First-principles data

crystal	symmetry	case	method	remark	result
ordered Hf<sub>0.5</sub>Zr<sub>0.5</sub>O<sub>2</sub>	Pc, No. 7	Y-N pair (Y<sub>Zr</sub>–N<sub>O</sub>), polar orthorhombic phase, alternating Hf/Zr (001) layers, charge state +3, S = 1/2, O site coordinated by 1 Hf and 2 Zr (average distance 2.11 Å), approximately C1 symmetry	r²SCAN on HSE06 geometries	-	net spin on all the Hf atoms 0.01 electrons; net spin on all the N atoms 0.53 electrons; net spin on all the O atoms 0.43 electrons; net spin on all the Y atoms 0.02 electrons; net spin on all the Zr atoms 0.01 electrons
interstitial H near the interfaces of HfO<sub>2</sub> on an interfacial SiO<sub>2</sub> layer on Si(110)	-	0.1 Å into the Si from interface 1, the upper (110) face of Si against SiO2, bonded to 1 O at charge +1, bonded to 1 Si at charge -1	HSE06 hybrid DFT	one site in one model; its depth differs with its charge; this method missed its lab check	transition level above valence band of Si (+1/-1) 1.03 eV; transition level below conduction band of Si (+1/-1) 0.09 eV; transition level above valence band of amorphous SiO2 (+1/-1) 4.57 eV; transition level below conduction band of amorphous SiO2 (+1/-1) 2.90 eV; transition level above valence band of amorphous HfO2 (+1/-1) 3.88 eV; transition level below conduction band of amorphous HfO2 (+1/-1) 1.67 eV
bcc Mo symmetric tilt Σ9 (221)/[1-10] GB with Bi solute	-	solute on the Mo site 2.7 Å away from the interface plane, boundary area of 0.89 nm² per solute atom	r2SCAN meta-GGA	this method missed its lab check	segregation energy from a substitutional site in bulk Mo (negative if bound) -0.72 eV
aluminum nitride	-	Ca-Ca pair (Ca<sub>Al</sub>–Ca<sub>Al</sub>), charge +1, spin 3/2, about C1 symmetry, nucleus: N with 3 Al at 1.90 to 1.94 Å and 1 Ca at 2.22 Å, 3.82 Å from the atom with the most spin	HSE06 hybrid DFT	the ground state is unsure	principal ¹⁴N hyperfine value (smallest in size) -4.25 MHz; principal ¹⁴N hyperfine value (middle in size) -4.27 MHz; principal ¹⁴N hyperfine value (largest in size) 31.6 MHz; core-polarization part of the isotropic ¹⁴N hyperfine coupling -11.8 MHz
amorphous HfO<sub>2</sub> sandwiched between Ti<sub>3</sub>AlC(001) electrodes	-	Hf atom (bonded to 6 O at 2.00 to 2.30 Å; bonded to the added O; 2.7 Å into the amorphous HfO2 from the electrode's outer plane) at interstitial O (1.8 Å into the amorphous HfO2 from the electrode's outer plane) in a stack	PBEsol ΔSCF on r²SCAN geometries	atoms' shifts narrowly missed their lab check; one small model of the interface; the stack's own moments are left out; a final state screened by an electron from the metal, up to 1 eV under the poorly screened one; the oxide's binding energies are probably too high	difference of the Hf 4f binding energy from that of gaseous HfF4 (the solid's counted from the Fermi level, and the gas's from the vacuum level) -8.49 eV
pristine Cu(100)	-	C atom (bonded to 3 C and Ru) of intact adsorbed Ru(EtCp)2, adsorbed at a surface density of 0.99 × 10¹⁴ per cm²	r²SCAN ΔSCF on r²SCAN+rVV10 geometries	not checked against measurements; partly dissociated, with a bond stretched by over 18%	core-level C 1s binding-energy shift (relative to C bonded to 3 C and Ru in gaseous Ru(EtCp)2, after adding the adsorbate-free surface's work function) -0.45 eV; initial-state part of the C 1s shift (relative to C bonded to 3 C and Ru in gaseous Ru(EtCp)2, after adding the adsorbate-free surface's work function) 1.75 eV; final-state (screening) part of the C 1s shift (relative to C bonded to 3 C and Ru in gaseous Ru(EtCp)2, after adding the adsorbate-free surface's work function) -2.20 eV
hydrogenated amorphous silicon carbonitride (SiCN:H) with 21% H (modelled as Si46N32C26H28)	-	reaction Si-C + H2 → Si-H + H-C of one molecule with one Si-C bond, at one 1.91 Å bond picked as typical, with the attacked Si bonded to 2 N and 2 C, and the leaving C to 1 H and 3 Si at angles of 97°, 112° and 127° to the bond	rev-vdW-DF2 on r²SCAN+rVV10 geometries	the same calculation in r2SCAN+rVV10 missed its lab check on reaction energies; the glass is a bond-switching model; this glass's gap and easiest reactions may be those of defects	reaction energy (from the free gas and the empty glass, negative if favourable) 1.79 eV
wurtzite-structure GaN containing 25 at.% magnesium and 25 at.% tin relative to total cations	-	zero stress, one Ga<sub>24</sub>Mg<sub>12</sub>Sn<sub>12</sub>N<sub>48</sub> SQS supercell, best unconstrained minimum-energy path found for switching 48 f.u.	r2SCAN meta-GGA	not checked against measurements	switching barrier 87.7 meV per formula unit
monoclinic HfO2	P21/c	Sc on Hf's site next to interstitial H, charge +1, spin 1/2, about C1 symmetry, nucleus: O with 2 Hf at 2.15 to 2.19 Å and 1 Sc at 2.27 Å, with the most spin	DD-PBE0 on HSE06 geometries	-	isotropic ¹⁷O hyperfine coupling a -42.3 MHz; axial ¹⁷O hyperfine coupling b (A∥ = a + 2b) -117 MHz; quadrupole coupling eQVzz/h of ¹⁷O -13.8 MHz; net spin on the atom (in its Voronoi cell) 0.785 electrons
bare Si(100), with buckled dimers (p(2×2))	-	C atom (bonded to 2 H, N and C; C-N 1.46 Å, C-C 1.53 Å; one of 2 alike) of intact adsorbed Hf(NEtMe)4, coverage 0.42 per nm²	HSE06 ΔSCF on r²SCAN+rVV10 geometries	not checked against measurements	core-level C 1s binding-energy shift (relative to C bonded to 2 H, N and C in gaseous Hf(NEtMe)4) -0.28 eV
amorphous oxide of In and Ga in the atomic ratio 1:2	-	O atom (bonded to 2 In and 1 Ga; to 1 In and 2 Ga without the defect; 3.01 Å from the defect) at an O vacancy (charge 0; the missing O was bonded to 3 Ga; nearest metals Ga at 1.4 Å, Ga at 1.6 Å, Ga at 2.3 Å, In at 3.2 Å and In at 3.7 Å)	r2SCAN meta-GGA	not checked against measurements; a learned potential made the glass; includes a lasting rearrangement of the glass; with the core hole its sign may differ	initial-state O 1s binding-energy shift (relative to its element's mean in the defect-free film) -0.45 eV; initial-state O 1s binding-energy shift (relative to the same atom without the defect) -0.66 eV
aqueous cleavage of the Si-C bond of Si(OH)2F-CH2SiH3 (a cluster model of SiC or SiCO) by OH⁻ with N(CH3)4⁺	-	associative route in 1 M pre-associated etchant with 3 extra explicit solvent waters	r²SCAN-D4/SMD//B3LYP-D4	this method missed its lab check	Gibbs energy barrier at 25 °C (largest rise from the reactants or any minimum reached first) 115.2 kJ/mol; log10 of the Eyring rate per bond in s⁻¹ (25 °C, 1 mol/L of preassociated etchant) -7.4